First-principles data

compound & symmetry & case & theory & remark & result \\
\hline
BaHgSn & P-6m2 & - & r2SCAN & - & formation energy -0.67 eV/atom \\
AsNO & Cc & - & HSE06 & - & calculated band gap 4.22 eV \\
Be2SnZn2Te5 & Imm2 & - & optB88-vdW & - & volume 28.6 Å³/atom \\
WAlO4 & C2/m & +4.5% [100]/[010] shear strain & r2SCAN & - & energy relative to the unstrained cell 9.726 meV/atom; shear stress 6.967 GPa \\
CdMnSe2 & Pmm2 & - & PBE0 & not the ground state & calculated band gap 2.05 eV \\
Li2BiIO6 & Fm-3m & - & LDA & - & calculated smallest direct gap 0.843 eV \\
In2Al3AsSb4 & R3m & - & PET-OMAD-S (machine-learned potential) & - & volume 29.9 Å³/atom \\
CdHgZn2Te2Se2 & P2 & - & HSE06 & - & mean distance from Se to its 4 nearest neighbours 2.605 Å; mean distance from Te to its 4 nearest neighbours 2.724 Å \\
VCu2 & Immm & - & PBEsol & without LO-TO splitting & highest zone-center phonon frequency 266 cm-1 \\
Ta3Au & Cmmm & - & PBEsol & - & density of states within about 0.2 eV of the Fermi level 0.796 states/eV per atom; mean Fermi velocity 4.032 10⁵ m/s; shear modulus (Hill average) 64.67 GPa; Young's modulus (Hill average) 176.0 GPa; Poisson's ratio (Hill average) 0.361; longitudinal speed of sound in a polycrystal 4.098 km/s \\
TiAu2Sn & P4/mmm & - & r2SCAN & - & volume 18.2 Å³/atom \\
NbIr3 & Pm-3m & - & optB88-vdW & - & density of states within about 0.2 eV of the Fermi level 0.415 states/eV per atom; mean Fermi velocity 6.122 10⁵ m/s \\
ZrAgPdAl & I-4m2 & at the lattice parameters of ZrRhPdAl & r2SCAN & - & phonon-limited resistivity at 300 K 36.8 μΩ cm \\
LuY4 & I4/m & on the lattice of LaY4 & r2SCAN & - & density of states within about 0.2 eV of the Fermi level 1.819 states/eV per atom; Drude plasma energy (mean over directions) 3.545 eV; Drude plasma energy (in the basal plane) 3.445 eV; Drude plasma energy (along c) 3.737 eV; resistivity times mean free path, ρλ (mean over directions) 12.25 10⁻¹⁶ Ω m²; resistivity times mean free path, ρλ (in the basal plane) 13.02 10⁻¹⁶ Ω m² \\
ZrSi5N8 & R-3m & - & MS1 & - & formation energy -0.82 eV/atom \\
AuInSn & Pmn2_1 & - & r2SCAN+SOC & - & density of states within about 0.4 eV of the Fermi level 0.399 states/eV per atom \\